{"compound": "ScPt₂Ag", "space_group": "No. 139", "system": "neutral V_Sc, 32 atoms per supercell, pure elements as reference", "method": "r²SCAN", "formation energy [eV]": 4.46}
{"compound": "SnO₂", "space_group": "No. 62", "system": "neutral Hᵢ, O-rich environment, 48 atoms per supercell", "method": "r2SCAN+rVV10", "remark": "doubtful: it includes the strain energy of another functional's geometry", "formation energy [eV]": -0.19}
{"compound": "AlB₆P₅As₂", "space_group": "No. 8", "system": "neutral Al_P (site 2 of 5), 42 atoms per supercell, pure elements as reference", "method": "r²SCAN", "formation energy [eV]": 1.75}
{"compound": "Zr2Sn", "space_group": "Pnma", "system": "neutral Zr interstitial, 24-atom cell, Zr-rich", "method": "PET-MAD-S 1.6 (machine-learned potential)", "formation energy [eV]": 4.15}
{"compound": "SrBPO₅", "space_group": "No. 152", "system": "neutral V_O (next to 2 B), 24 atoms per supercell, pure elements as reference", "method": "HSE06", "formation energy [eV]": 6.45}
{"compound": "RhPt2Zn4", "space_group": "I4/mmm", "system": "neutral Zn vacancy, 28-atom cell, from the pure elements", "method": "r2SCAN+D3(BJ)", "formation energy [eV]": 2.01}
{"compound": "SnZnO2", "space_group": "P-1", "system": "neutral Sn vacancy (4-fold site), 32-atom cell, from the pure elements", "method": "PBEsol", "formation energy [eV]": 2.05}
{"compound": "Hf₃CuZn₈", "space_group": "No. 8", "system": "neutral V_Zn (site 4 of 4), 36 atoms per supercell, pure elements as reference", "method": "PBEsol", "remark": "doubtful: it relaxed to a cell whose proportions differ from the given one's by over 8%", "formation energy [eV]": 0.98}
{"compound": "InAl₃N₃P", "space_group": "No. 6", "system": "neutral V_P, 32 atoms per supercell, pure elements as reference", "method": "LDA", "remark": "doubtful: it includes the strain energy of another functional's geometry", "formation energy [eV]": 2.74}
{"compound": "Nb₂VMo", "space_group": "No. 225", "system": "neutral Mo_V, 32 atoms per supercell, pure elements as reference", "method": "LDA", "remark": "doubtful: it includes the strain energy of another functional's geometry", "formation energy [eV]": -0.47}
{"compound": "Y₂InAlN₄", "space_group": "No. 6", "system": "neutral Oᵢ, 32 atoms per supercell, pure elements as reference", "method": "HSE06", "formation energy [eV]": -1.90}
{"compound": "W3MoGeSi7", "space_group": "Imm2", "system": "neutral W-on-Si antisite (site 1 of 5), 36-atom cell, from the pure elements", "method": "PBEsol", "formation energy [eV]": 3.98}